Relaxed structures from a DFT study of C on Sb's site at the Ga core of the 90° Shockley partial in GaSb (F-43m)

They can include metastable forms and reference structures, such as a clean host or a free molecule. Learned potentials proposed many of the starting structures, and made any amorphous part.

The defect in the dipole's cell (CGa288Sb287, charge +1), relaxed in r2SCAN:
576
Lattice="21.2393 -21.3152 0.0118 23.7565 21.3152 -0.032 0 0 17.3492" pbc="T T T"
Sb 22.134 -18.203 0.022
Ga 24.612 -17.306 0.025
Sb 24.493 -14.65 0.014
Sb 16.975 -14.637 0.014
Ga 19.484 -13.743 0.017
Ga 26.958 -13.718 0.008
Sb 11.878 -11.101 0.025
Sb 19.442 -11.078 0.009
Sb 26.923 -11.077 -0.001
Ga 21.954 -10.204 0.005
Sb 21.984 -7.543 0
Ga 24.493 -6.656 -0.003
Ga 31.923 -6.714 0.012
Ga 9.308 -6.626 0.022
Sb 31.968 -4.062 0.01
Sb 9.219 -3.957 0.029
Sb 24.608 -3.995 -0.008
Ga 4.146 -3.11 0.028
Ga 1.241 0.453 0.047
Ga 15.624 1.301 -0.006
Sb 8.282 3.113 0.003
Sb 38.353 3.062 0.007
Ga 25.356 4.01 -0.012
Ga 40.851 4.018 -0.005
Sb 17.981 6.583 -0.012
Sb 33.092 6.599 0.023
Sb 25.487 6.665 -0.008
Ga 20.482 7.492 -0.015
Ga 28.013 7.543 -0.001
Ga 35.625 7.517 -0.003
Sb 20.538 10.158 -0.005
Sb 28.058 10.208 -0.002
Ga 15.611 11.049 0.018
Ga 23.028 11.077 -0.011
Ga 30.577 11.094 0.015
Sb 23.009 13.741 -0.01
Sb 30.557 13.767 0.001
Ga 18.055 14.572 -0.018
Ga 25.503 14.642 -0.009
Sb 25.406 17.304 -0.013
Ga 20.404 18.182 -0.014
Sb 3.789 -0.451 0.122
Ga 8.719 0.455 0.127
Ga 33.067 3.905 0.067
Sb 15.584 13.683 0.063
Ga 34.467 -3.265 0.185
Sb 34.986 -0.685 0.693
Ga 14.579 3.936 1.668
Ga 11.98 0.718 1.834
Sb 37.625 -0.659 1.92
Sb 13.202 -3.885 2.028
Sb 11.97 3.312 2.011
Sb 30.631 -11.097 2.143
Ga 13.162 -6.577 2.108
Ga 15.789 -2.985 2.067
Sb 31.102 -0.506 2.116
Sb 23.719 -0.446 2.137
Sb 16.203 -0.289 2.089
Ga 18.79 0.492 2.138
Ga 26.272 0.458 2.084
Ga 42.518 0.472 2.145
Sb 18.992 3.136 2.063
Sb 26.615 3.104 2.142
Ga 21.536 3.999 2.107
Ga 7.046 4.06 2.144
Sb 14.382 6.595 2.082
Ga 16.825 7.548 2.145
Ga 9.42 7.593 2.092
Sb 18.396 -18.191 2.184
Ga 20.886 -17.289 2.19
Sb 20.755 -14.635 2.182
Sb 28.196 -14.619 2.159
Ga 15.657 -13.797 2.184
Ga 23.249 -13.754 2.179
Sb 15.65 -11.106 2.175
Sb 23.202 -11.098 2.17
Ga 33.134 -10.297 2.157
Ga 10.615 -10.177 2.198
Ga 18.172 -10.201 2.181
Ga 25.692 -10.204 2.171
Sb 33.118 -7.671 2.163
Sb 25.716 -7.553 2.164
Sb 10.623 -7.478 2.189
Sb 18.208 -7.522 2.18
Ga 20.74 -6.654 2.169
Ga 28.21 -6.676 2.157
Sb 5.455 -3.971 2.205
Sb 20.862 -3.99 2.171
Sb 28.302 -4.02 2.156
Ga 38.005 -3.274 2.167
Ga 30.798 -3.165 2.182
Ga 23.392 -3.095 2.158
Ga 7.963 -3.026 2.237
Sb 4.613 3.1 2.185
Ga 36.935 3.856 2.17
Ga 29.192 3.96 2.156
Sb 21.732 6.647 2.152
Sb 29.285 6.635 2.159
Sb 36.884 6.566 2.159
Ga 31.832 7.496 2.205
Ga 24.237 7.553 2.155
Sb 16.846 10.179 2.179
Sb 24.289 10.212 2.16
Sb 31.86 10.191 2.181
Ga 19.321 11.072 2.161
Ga 26.797 11.108 2.162
Sb 19.288 13.721 2.164
Sb 26.782 13.772 2.162
Ga 21.76 14.628 2.159
Ga 29.291 14.677 2.171
Sb 21.653 17.283 2.151
Ga 24.121 18.191 2.153
Sb 23.783 20.852 2.168
Ga 35.589 -6.818 2.272
Ga 5.111 0.459 2.267
Sb 34.284 3.006 2.29
Sb 35.561 -4.188 2.374
Sb 7.719 -0.358 2.44
Ga 33.547 0.439 2.609
Sb 12.657 -0.446 4.098
Ga 29.869 0.438 4.236
Ga 38.657 0.449 4.204
Sb 15.41 3.166 4.155
Sb 16.972 -14.65 4.348
Sb 24.488 -14.655 4.349
Ga 19.483 -13.756 4.348
Ga 26.965 -13.766 4.343
Sb 19.446 -11.092 4.342
Sb 26.909 -11.121 4.336
Ga 29.391 -10.254 4.318
Ga 14.391 -10.165 4.335
Ga 21.957 -10.213 4.339
Sb 21.987 -7.554 4.332
Sb 29.383 -7.623 4.326
Sb 14.406 -7.468 4.312
Ga 31.885 -6.859 4.33
Ga 24.492 -6.66 4.331
Ga 16.937 -6.56 4.321
Sb 31.883 -4.242 4.327
Sb 24.607 -4.004 4.322
Sb 17.008 -3.864 4.308
Ga 12.027 -3.058 4.26
Ga 19.599 -3.069 4.319
Ga 27.112 -3.111 4.32
Sb 27.378 -0.458 4.291
Sb 41.234 -0.466 4.251
Ga 1.26 0.461 4.336
Ga 22.481 0.462 4.312
Sb 22.788 3.11 4.281
Sb 38.323 3.094 4.323
Sb 8.265 3.23 4.323
Ga 17.917 3.975 4.313
Ga 25.337 4 4.295
Ga 40.849 4.004 4.314
Ga 10.725 4.162 4.257
Sb 18.02 6.632 4.318
Sb 25.492 6.663 4.316
Sb 10.659 6.771 4.261
Ga 13.17 7.508 4.268
Ga 20.506 7.529 4.323
Ga 35.625 7.501 4.339
Ga 28.02 7.55 4.32
Sb 13.145 10.153 4.303
Sb 20.554 10.18 4.326
Sb 28.074 10.224 4.325
Ga 23.039 11.089 4.33
Ga 30.598 11.129 4.339
Sb 23.008 13.745 4.328
Sb 30.606 13.818 4.334
Ga 18.054 14.588 4.342
Ga 25.498 14.638 4.328
Sb 25.386 17.295 4.324
Ga 20.411 18.196 4.316
Sb 22.139 -18.201 4.359
Ga 24.615 -17.303 4.364
Sb 11.878 -11.112 4.359
Ga 9.372 -6.528 4.369
Sb 39.219 -4.078 4.36
Sb 9.377 -3.818 4.378
Ga 4.114 -3.118 4.361
Sb 3.773 -0.457 4.365
Sb 19.911 -0.422 4.352
Ga 15.15 0.539 4.369
Sb 30.424 3.056 4.353
Sb 33.086 6.588 4.406
Ga 15.622 11.024 4.356
Sb 15.604 13.651 4.401
Ga 34.291 -3.293 4.539
Ga 33.05 3.891 4.465
Ga 8.794 0.661 4.741
Sb 33.8 -0.699 5.065
Ga 11.034 0.661 5.833
Sb 31.148 -0.68 6.258
Sb 37.67 -0.508 6.436
Ga 42.501 0.456 6.426
Sb 11.834 3.149 6.399
Ga 14.31 4.028 6.423
Sb 18.372 -18.203 6.52
Ga 20.871 -17.303 6.529
Sb 20.744 -14.645 6.523
Sb 28.199 -14.616 6.525
Ga 23.242 -13.767 6.521
Ga 15.704 -13.744 6.515
Sb 15.673 -11.071 6.5
Sb 23.192 -11.11 6.513
Sb 30.637 -11.098 6.487
Ga 33.141 -10.297 6.491
Ga 10.615 -10.182 6.528
Ga 18.187 -10.172 6.498
Ga 25.684 -10.222 6.505
Sb 33.122 -7.661 6.514
Sb 25.698 -7.573 6.502
Sb 10.625 -7.485 6.533
Sb 18.213 -7.5 6.479
Ga 28.192 -6.715 6.498
Ga 13.16 -6.572 6.506
Ga 20.746 -6.646 6.491
Sb 28.252 -4.071 6.497
Sb 5.42 -4.01 6.521
Sb 20.861 -3.988 6.475
Sb 13.207 -3.88 6.508
Ga 30.746 -3.284 6.478
Ga 37.964 -3.174 6.508
Ga 7.909 -3.055 6.533
Ga 23.391 -3.093 6.482
Ga 15.793 -2.992 6.535
Sb 23.715 -0.444 6.471
Ga 18.663 0.461 6.549
Ga 26.231 0.477 6.468
Sb 4.625 3.117 6.517
Sb 19.108 3.095 6.49
Sb 26.578 3.12 6.478
Ga 21.618 3.99 6.481
Ga 29.139 3.997 6.482
Ga 37.039 3.985 6.53
Ga 7.079 4.064 6.523
Sb 21.744 6.649 6.489
Sb 14.336 6.663 6.474
Sb 29.265 6.661 6.5
Sb 36.95 6.654 6.506
Ga 16.826 7.526 6.496
Ga 24.247 7.544 6.489
Ga 31.805 7.535 6.54
Ga 9.431 7.588 6.457
Sb 16.845 10.166 6.524
Sb 24.293 10.203 6.495
Sb 31.85 10.216 6.517
Ga 19.326 11.058 6.497
Ga 26.798 11.09 6.497
Sb 19.3 13.703 6.497
Sb 26.769 13.753 6.495
Ga 21.763 14.642 6.495
Ga 29.273 14.645 6.499
Sb 21.659 17.301 6.49
Ga 24.13 18.206 6.493
Sb 23.813 20.87 6.475
Ga 35.599 -6.81 6.575
Sb 35.568 -4.179 6.645
Sb 7.328 -0.438 6.65
Ga 4.852 0.454 6.581
Sb 34.515 3.058 6.637
Sb 16.056 -0.331 6.696
Ga 35.24 0.486 6.944
Sb 11.045 -0.424 8.293
Ga 30.124 0.446 8.533
Sb 14.441 -7.518 8.65
Ga 11.7 -3.02 8.576
Sb 20.008 -0.459 8.635
Sb 27.534 -0.454 8.572
Sb 41.397 -0.466 8.635
Ga 38.909 0.433 8.557
Ga 22.519 0.461 8.632
Sb 30.446 3.089 8.629
Ga 10.702 4.098 8.588
Sb 10.654 6.719 8.618
Ga 13.137 7.554 8.648
Sb 22.147 -18.201 8.698
Ga 24.63 -17.306 8.701
Sb 24.499 -14.651 8.69
Sb 16.976 -14.636 8.69
Ga 19.483 -13.735 8.69
Ga 26.967 -13.725 8.686
Sb 11.876 -11.103 8.7
Sb 19.437 -11.066 8.679
Sb 26.93 -11.083 8.676
Ga 14.4 -10.197 8.674
Ga 21.952 -10.2 8.677
Ga 29.421 -10.211 8.66
Sb 29.43 -7.568 8.668
Sb 21.978 -7.538 8.669
Ga 24.487 -6.651 8.668
Ga 31.933 -6.739 8.684
Ga 9.295 -6.632 8.701
Ga 16.975 -6.633 8.665
Sb 31.973 -4.08 8.684
Sb 39.211 -4.102 8.654
Sb 9.204 -3.967 8.71
Sb 17.094 -3.969 8.651
Sb 24.599 -3.989 8.659
Ga 4.145 -3.103 8.706
Ga 19.649 -3.103 8.657
Ga 27.112 -3.096 8.657
Ga 1.235 0.453 8.725
Sb 8.288 3.108 8.679
Sb 22.839 3.106 8.656
Sb 38.354 3.061 8.683
Sb 15.512 3.253 8.671
Ga 33.056 3.905 8.74
Ga 25.363 4.01 8.659
Ga 40.852 4.018 8.67
Ga 17.99 4.063 8.661
Sb 33.088 6.599 8.697
Sb 18.065 6.693 8.67
Sb 25.487 6.666 8.665
Ga 28.011 7.542 8.673
Ga 35.622 7.516 8.671
Ga 20.548 7.567 8.663
Sb 13.133 10.176 8.655
Sb 20.573 10.212 8.671
Sb 28.055 10.206 8.673
Ga 15.615 11.043 8.694
Ga 23.058 11.108 8.664
Ga 30.573 11.089 8.69
Sb 15.586 13.679 8.737
Sb 23.022 13.764 8.665
Sb 30.548 13.759 8.677
Ga 18.056 14.573 8.657
Ga 25.513 14.655 8.666
Sb 25.409 17.313 8.663
Ga 20.406 18.183 8.661
Sb 3.778 -0.446 8.801
Ga 8.579 0.43 8.8
Ga 34.468 -3.269 8.86
Ga 14.936 0.699 8.975
Sb 34.986 -0.688 9.368
Ga 12.674 0.67 10.042
Sb 37.626 -0.66 10.595
Sb 13.226 -3.856 10.693
Sb 11.901 3.158 10.723
Sb 28.203 -14.626 10.842
Sb 23.202 -11.096 10.843
Sb 30.636 -11.104 10.826
Ga 25.693 -10.203 10.843
Sb 33.124 -7.69 10.845
Sb 25.713 -7.55 10.835
Ga 20.738 -6.654 10.843
Ga 28.208 -6.672 10.83
Ga 13.168 -6.549 10.778
Sb 20.859 -3.992 10.841
Sb 28.297 -4.016 10.826
Ga 38.005 -3.276 10.843
Ga 30.797 -3.169 10.849
Ga 23.389 -3.091 10.83
Ga 15.85 -3.025 10.802
Sb 31.095 -0.508 10.784
Sb 16.425 -0.413 10.848
Sb 23.735 -0.442 10.795
Ga 18.916 0.459 10.833
Ga 26.279 0.462 10.75
Ga 42.525 0.473 10.827
Sb 19.142 3.109 10.827
Sb 26.605 3.109 10.827
Ga 36.932 3.856 10.842
Ga 21.635 4.006 10.831
Ga 29.183 3.964 10.835
Ga 7.077 4.052 10.834
Sb 29.284 6.638 10.835
Sb 36.882 6.566 10.833
Sb 21.755 6.66 10.834
Sb 14.364 6.758 10.843
Ga 9.429 7.586 10.786
Ga 16.857 7.564 10.847
Ga 24.253 7.562 10.836
Sb 24.3 10.221 10.837
Ga 19.332 11.09 10.841
Ga 26.804 11.113 10.84
Sb 19.293 13.735 10.842
Sb 26.785 13.776 10.839
Ga 21.766 14.637 10.836
Ga 29.292 14.678 10.848
Sb 21.656 17.29 10.828
Ga 24.125 18.196 10.831
Sb 18.4 -18.191 10.858
Ga 20.891 -17.287 10.862
Sb 20.755 -14.632 10.854
Ga 15.656 -13.795 10.859
Ga 23.251 -13.752 10.853
Sb 15.649 -11.105 10.851
Ga 33.145 -10.322 10.852
Ga 10.617 -10.17 10.873
Ga 18.17 -10.192 10.856
Sb 10.632 -7.47 10.861
Sb 18.203 -7.513 10.858
Ga 35.591 -6.821 10.947
Sb 5.454 -3.972 10.881
Ga 7.96 -3.026 10.924
Sb 4.632 3.105 10.868
Ga 14.305 4.155 10.863
Ga 31.831 7.499 10.881
Sb 16.858 10.194 10.859
Sb 31.862 10.195 10.856
Sb 23.792 20.857 10.855
Sb 35.561 -4.191 11.048
Ga 5.088 0.459 10.957
Sb 34.279 3.006 10.962
Sb 7.675 -0.365 11.138
Ga 33.541 0.439 11.279
Sb 12.713 -0.367 12.574
Ga 12.08 -2.959 12.914
Sb 41.232 -0.465 12.927
Ga 29.866 0.438 12.908
Ga 38.656 0.45 12.878
Sb 10.673 6.734 12.943
Sb 22.14 -18.2 13.034
Ga 24.617 -17.303 13.037
Sb 24.488 -14.654 13.025
Sb 16.972 -14.65 13.021
Ga 19.482 -13.755 13.021
Ga 26.965 -13.766 13.019
Sb 11.88 -11.109 13.033
Sb 19.445 -11.091 13.015
Sb 26.909 -11.121 13.01
Ga 29.39 -10.252 12.994
Ga 14.391 -10.158 13.009
Ga 21.956 -10.212 13.013
Sb 21.986 -7.552 13.006
Sb 29.381 -7.621 12.998
Sb 14.409 -7.459 12.983
Ga 31.884 -6.858 13.002
Ga 24.49 -6.657 13.003
Ga 16.949 -6.579 13.028
Ga 9.387 -6.507 13.038
Sb 31.881 -4.24 12.998
Sb 39.219 -4.076 13.037
Sb 24.605 -4 12.994
Sb 17.035 -3.893 13.035
Sb 9.419 -3.794 13.043
Ga 4.119 -3.117 13.038
Ga 19.624 -3.081 13.009
Ga 27.111 -3.107 12.993
Sb 27.374 -0.453 12.967
Sb 20.039 -0.443 13.029
Ga 1.271 0.462 13.03
Ga 15.201 0.502 12.976
Ga 22.568 0.463 13.003
Sb 22.809 3.116 13.025
Sb 30.423 3.056 13.026
Sb 38.322 3.095 12.995
Sb 8.285 3.237 13.042
Ga 17.921 3.978 12.991
Ga 25.35 4.007 13.004
Ga 40.849 4.005 12.986
Ga 10.772 4.111 12.957
Sb 18.028 6.636 13.016
Sb 25.5 6.669 13
Ga 20.512 7.533 12.999
Ga 35.625 7.503 13.013
Ga 28.027 7.557 13
Sb 13.14 10.166 13.036
Sb 20.558 10.184 13.003
Sb 28.08 10.231 13.004
Ga 15.621 11.028 13.037
Ga 23.042 11.092 13.006
Ga 30.605 11.138 13.015
Sb 23.011 13.748 13.005
Sb 30.618 13.829 13.008
Ga 18.055 14.59 13.021
Ga 25.501 14.641 13.004
Sb 25.39 17.298 13.001
Ga 20.411 18.197 12.992
Sb 3.789 -0.455 13.072
Sb 15.426 3.152 13.086
Ga 33.048 3.893 13.139
Sb 33.086 6.589 13.081
Ga 13.164 7.527 13.051
Sb 15.603 13.654 13.078
Ga 34.289 -3.292 13.212
Ga 8.806 0.661 13.409
Sb 33.796 -0.698 13.736
Ga 11.123 0.756 14.357
Sb 31.145 -0.678 14.93
Ga 30.743 -3.28 15.148
Sb 37.667 -0.506 15.109
Ga 42.497 0.457 15.102
Sb 11.977 3.172 15.12
Ga 9.434 7.58 15.122
Sb 18.369 -18.203 15.193
Ga 20.867 -17.303 15.2
Sb 20.741 -14.646 15.196
Sb 28.198 -14.612 15.204
Ga 23.239 -13.766 15.194
Ga 15.704 -13.743 15.189
Sb 15.673 -11.07 15.173
Sb 23.19 -11.109 15.186
Sb 30.634 -11.101 15.16
Ga 33.126 -10.264 15.191
Ga 10.621 -10.173 15.202
Ga 18.192 -10.187 15.182
Ga 25.681 -10.22 15.176
Sb 25.696 -7.571 15.174
Sb 33.113 -7.637 15.198
Sb 10.636 -7.473 15.202
Sb 18.224 -7.519 15.172
Ga 20.753 -6.653 15.175
Ga 28.19 -6.712 15.17
Ga 13.17 -6.549 15.173
Sb 28.251 -4.069 15.17
Sb 5.434 -4.005 15.195
Sb 20.876 -3.995 15.165
Sb 13.211 -3.849 15.174
Ga 37.963 -3.172 15.183
Ga 7.934 -3.065 15.192
Ga 23.405 -3.097 15.166
Sb 23.741 -0.45 15.179
Ga 18.794 0.491 15.173
Ga 26.251 0.476 15.161
Sb 4.615 3.114 15.198
Sb 19.005 3.134 15.236
Sb 26.597 3.12 15.171
Ga 21.55 3.998 15.201
Ga 29.154 4 15.166
Ga 37.04 3.985 15.202
Ga 7.059 4.069 15.204
Sb 14.367 6.549 15.213
Sb 21.738 6.648 15.169
Sb 29.273 6.664 15.177
Sb 36.95 6.654 15.179
Ga 16.804 7.533 15.186
Ga 24.246 7.544 15.169
Ga 31.811 7.54 15.216
Sb 16.842 10.168 15.2
Sb 24.291 10.203 15.172
Sb 31.856 10.222 15.192
Ga 19.323 11.053 15.173
Ga 26.798 11.093 15.173
Sb 19.299 13.698 15.174
Sb 26.774 13.755 15.171
Ga 21.761 14.639 15.172
Ga 29.281 14.65 15.172
Sb 21.658 17.298 15.166
Ga 24.129 18.204 15.169
Sb 23.808 20.868 15.154
Ga 35.597 -6.805 15.25
Sb 35.567 -4.175 15.319
Ga 15.8 -2.984 15.253
Sb 16.204 -0.289 15.271
Ga 4.911 0.458 15.278
Sb 34.517 3.059 15.308
Sb 7.413 -0.44 15.357
Ga 35.237 0.486 15.616
Ga 14.569 3.868 15.564
Sb 11.296 -0.385 16.92
Ga 30.133 0.445 17.214
Ga 38.904 0.434 17.23
Ga 10.679 4.106 17.209
Ga 14.402 -10.197 17.347
Ga 29.414 -10.208 17.328
Sb 29.428 -7.565 17.34
Sb 14.439 -7.515 17.32
Ga 16.974 -6.639 17.346
Sb 39.209 -4.103 17.328
Sb 17.108 -3.967 17.339
Ga 19.663 -3.091 17.337
Ga 27.12 -3.1 17.336
Ga 11.724 -3.023 17.272
Sb 27.545 -0.459 17.262
Sb 41.389 -0.467 17.307
Sb 19.991 -0.446 17.334
Ga 22.511 0.458 17.327
Sb 22.824 3.103 17.334
Sb 30.461 3.087 17.307
C 15.513 3.28 17.307
Ga 17.474 3.931 17.315
Sb 10.666 6.731 17.283
Ga 13.16 7.559 17.314
Sb 13.132 10.18 17.33
